Cr6CoRh in P-4m2
functional: r2SCAN
remark: doubtful
electronic density of states near the Fermi level (within about 0.4 eV): 0.946 states/eV per atom
spin polarization P close to the Fermi level: 11.82 %
maximum site-projected spin moment: 1.938 μ_B

MnFe5Pt2 in I4/mmm
functional: LDA
net magnetic moment μ: 1.99 μB/atom